We ran RPBE//r2SCAN+rVV10 on the etch step (*O)4Si + HF(g) + HF(g) → (*O)3SiF + *OH + HF(g) (HF breaking the Si-O back bond, with a second HF as the proton's relay) on bare α-quartz SiO2(0001), closed by siloxane bridges (1.44 nm² cell) (remark: not checked against measurements) and found that its total binding energy of the two coadsorbed reactants relative to the free molecules and surface (negative if bound) is -0.18 eV, its net energy change from isolated reactants to isolated products is -0.85 eV and its energy of the adsorbed products relative to the separated reactants is 0.19 eV.